Ge8SiC7 in P3m1 / r2SCAN+rVV10 / atomic volume 13.6 Å^3/atom
monoclinic Ca2ZrSnPN3 in Pm, No. 6 / PBEsol / atomic volume 15.6 Å^3/atom
PdNi12Ag3 in P4/mmm / HSE12s (remark: doubtful: the cells may be in different spin or electronic states, so their differences needn't come from the stated change) / N(E) within ~0.4 eV of E_F 0.377 states/eV per atom / DOS spin polarization near E_F -49.28 % / maximum local spin moment 1.245 μ_B
rhombohedral KSmO2 in R-3m, No. 166 / PBEsol / mass per unit volume 5.548 g cm⁻³ / mean distance to the closest neighbouring atom 2.457 angstrom / lattice parameter along the a axis 3.532 angstrom / length of lattice vector c 18.40 angstrom / average of the 6 shortest interatomic distances from the K site 2.796 angstrom; vs observed: density = 5.45 g/cm³ (α-NaFeO2 type, X-ray density), a = 3.55, c = 18.55 Å (α-NaFeO2 type, X-ray powder diffraction)
orthorhombic LaSc2Si4 in Immm, No. 71, -1.5% biaxial strain in the (001) plane, other dimensions held / MACE-MPA-0 (machine-learned potential) / strain energy 6.135 meV/atom / half-trace of the in-plane stress tensor (compression negative) -3.475 GPa
cubic AsTe in Fm-3m, No. 225, -1% uniaxial strain along [001] / r2SCAN / mass per unit volume 6.581 g cm⁻³ / mean distance to the closest neighbouring atom 2.922 angstrom / shortest center-to-vertex distance in the As coordination polyhedron 2.922 angstrom / longest As–neighbour distance in the first coordination sphere 2.957 angstrom / average lateral strain 0.175 %
orthorhombic AgH2OCl in Pmma, No. 51 / TM (remark: doubtful: it relaxed to a cell whose proportions differ from the given one's by over 8%) / formation energy -0.71 eV per atom
rhombohedral AuMnO2 in R-3m, No. 166 / r2SCAN / net magnetic moment μ 1.00 μ_B/atom